DFT results

hafnium(IV) oxide [Pca2_1], Si substitutional on Hf complexed with an O self-interstitial, charge -1, spin 1/2, about C1 symmetry, nucleus: Hf with 8 O at 2.08 to 2.36 Å, 2.13 Å from the atom with the most spin / HSE06 (remark: this charge is never the stable one; the electron may be partly the host's own; the isotropic part lacks core polarization) / principal ¹⁷⁷Hf hyperfine value (smallest in size): -17.8 MHz / principal ¹⁷⁷Hf hyperfine value (middle in size): -18.8 MHz / principal ¹⁷⁷Hf hyperfine value (largest in size): -20.2 MHz